Na₂ZnSnSe₄ (C2) by r²SCAN+rVV10 -> 1/ε∞ − 1/ε_0 entering the cooling rate 0.0831